* CH2CCHCCH adsorbed on the Mo (111) facet: r²SCAN+rVV10//rev-vdW-DF2 (remark: the same calculation in rev-vdW-DF2 missed its lab check) chemisorption or physisorption energy (negative if bound) -5.79 eV, ΔE_form (ref. CH4(g) and H2(g)) 4.54 eV
* TiCl4 on F-terminated monoclinic HfO2(-111), 18.3 F per nm², coverage 0.76 per nm², intact: ωB97M-V//r²SCAN+rVV10 (remark: not checked against measurements; partly dissociated, with a bond stretched by over 18%; the surface is metastable, as it has a lower form; a bond of the surface opens) E_slab+ads − E_slab − E_ads,free -1.10 eV